formula  symmetry  system  functional  result
trigonal MnHgSSe  No. 156  at 2 GPa  PBEsol  volume 24.2 Å³ per atom
Au3Ga3Se4Te2  -  nanosheet, lattice parameters set to In3Ga3Se4Te2 values  PBE  mean distance to the nearest neighbour 2.517 Å; height between the outermost atoms 6.023 Å; mean distance from the Au site to its 4 nearest neighbours 2.828 Å